First-principles data

PBE+D3(BJ) predicts that a Ta atom occupying a Hf lattice site (Ta_{Hf}) in 1T-HfSe₂ (P3̄m1) (1/9 substitution) has a cell parameter a of 3.685 Å, a c-axis length of 6.132 Å, a mean dopant–neighbour distance over the 6 closest atoms of 2.604 Å and a ΔV_atom/V_atom of -2.188 %.
AM05 predicts that a neutral Nb vacancy defect (Vac_{Nb}) in HfZrNb₂O₈ (P422) (supercell size: 24 atoms) has a density of states within about 0.4 eV of the Fermi energy of 0.249 states/eV per atom.
DFT (r2SCAN) predicts that Zn3CdGe2Si2O12 (P1) has an average volume per atom of 9.1 Å³/atom.
DFT (r2SCAN) predicts that Cs₄SnGeI₁₁Cl (Cm) has a ΔH_f of -1.20 eV per atom.
hybrid DFT (HSE06) gives a (112̄0)-oriented HgTiN₂ surface (P3m1) (3.4 Å thick film) a CBM depth below vacuum of 2.40 eV.
DFT (PBE) gives Mo₆IrCu (P4/mmm) a density of states within about 0.4 eV of the Fermi energy of 0.848 states/eV per atom.
DFT (PBE) gives a (110) film of IrCuAl2 (about 8 Å thick, with Pt for the outermost Al) a density of states within about 0.2 eV of the Fermi energy of 0.628 states/eV per atom.
DFT (r2SCAN) gives a sheet of BiCl3 a CBM depth below vacuum of 4.22 eV.
DFT (PBEsol) predicts that Sn substituting for Al (next to 4 Rh and 4 Ru) in Ru3Rh2Al5 (C2/m) (10% Sn) (remark: doubtful) has a density of states within about 0.4 eV of the Fermi energy of 0.368 states/eV per atom.
In the lab, CuI (F-43m) shows an ionisation energy of 5.2 eV. PBEsol+D3(BJ) gives a freestanding sheet of CuI (P3m1) (layer count 1) an IP of 4.68 eV.
DFT (PBE) predicts that a neutral interstitial C atom (Cᵢ) in TaWB₂ (R3̄m) (supercell size: 28 atoms) has a largest displacement of a host atom of 0.386 Å.
Experiment gives bulk SiO2 (amorphous, fused silica) a band gap of 8.7 eV. DFT (PBEsol) gives a (010)-oriented SiO₂ surface (Cc) (13.1 Å thick film) a calculated E_g of 1.61 eV.
HSEsol gives a sheet of SnGeSe4 (C2/m) (2 layers) a CBM depth below vacuum of 5.61 eV.
DFT (LDA) gives Cu4Bi3SbS8 (Pm) an electron effective mass of 0.46 m₀.
MACE-MPA-0 (machine-learned potential) gives Ga₅N₂Sb₃ (C2) an average volume per atom of 21.0 Å³/atom.
DFT (PBE) gives a (110)-oriented Ca₃BN₃ surface (P4/mmm) (5.0 Å thick film) a calculated E_g of 1.15 eV.
DFT (PBEsol) predicts that Y₃GaSc₆N₁₀ (Pm) has an average volume per atom of 12.1 Å³/atom.
DFT (PBEsol) predicts that a B atom occupying a C lattice site (B_{C}) in WC-type TaC (1/18 substitution) has a cell parameter a of 3.031 Å, a c-axis length of 2.869 Å, a mean dopant–neighbour distance over the 6 closest atoms of 2.309 Å and a ΔV_atom/V_atom of 0.636 %.
AM05 gives a Se atom occupying an As lattice site (Se_{As}) in WMoP₃As (Cm) (doped with 16.7% selenium) a density of states within about 0.4 eV of the Fermi energy of 0.379 states/eV per atom.
Measurements on the (0001) surface of Zn (P63/mmc) find a surface energy of 0.575 J/m² (hcp, single crystal, (0001) face, cleavage). MS2 gives a (0001)-oriented hexagonal close-packed Zn surface (4.9 Å thick film) an E_surf of 0.59 J/m^2.
WC gives Ga₂HfMoO₈ (Cm) a calculated E_g of 1.62 eV.
DFT (PBE) gives a (010)-oriented TiTaSi₄ surface (Amm2) (5.3 Å thick film) a density of states within about 0.2 eV of the Fermi energy of 0.660 states/eV per atom.
SevenNet-0 (machine-learned potential) gives a neutral Ga vacancy in MgZnGa4O8 (F-43m) (28-atom cell, from the pure elements) a ΔE_f of 8.85 eV.
DFT (PBEsol) predicts that Sn2Si3C4Ge (R3m) has a lowest ω_opt(Γ) (< 0 if imaginary) of 67.79 cm⁻¹.
DFT (PBE) gives a neutral Al antisite on the In site (Al_{In}) (site 2 of 3) in In₃AlO₆ (R3) (supercell size: 40 atoms) an average outward breathing displacement of the defect's nearest neighbours of -0.182 Å and a largest displacement of a host atom of 0.246 Å.
When AuZn (Pm-3m) is measured, a = 3.15 Å (β' cP2). DFT (PBE) predicts that B2 AuZn (Pm3̄m) has a cell parameter a of 3.187 Å, a crystallographic density D_x of 13.46 g/cm^3, an average nearest-neighbor distance of 2.760 Å and an average bond length from Au to its 8 closest atoms of 2.760 Å.
DFT (PBE) gives a neutral S vacancy defect (Vac_{S}) in Li₅CuO₂S (P4/mmm) (36-atom supercell, elemental reference states) a ΔE_f of 4.61 eV.
DFT (PBEsol) predicts that a Mn atom occupying a Ti lattice site (Mn_{Ti}) (site 2 of 3) in Ti₃VSi₄ (Pmmm) (doped with 16.7% manganese) (remark: doubtful) has a total magnetic moment per cell of 1.448 μB.
SCAN predicts that a (010)-oriented In₃PAsSb surface (Cm) (4.4 Å thick film) has a CBM depth below vacuum of 3.59 eV.
DFT (PBEsol) predicts that WMo₄ (Fmmm) has an average volume per atom of 15.4 Å³/atom.
r2SCAN+D3(BJ) predicts that a freestanding sheet of Bi₂Sb₂SeTe₅ (Pm) (layer count 1) (remark: doubtful) has a m_h* (harmonic average over directions) of 0.559 m₀.
DFT (PBE) gives Ni₂SiGe (Pmc2₁) a density of states within about 0.2 eV of the Fermi energy of 0.259 states/eV per atom.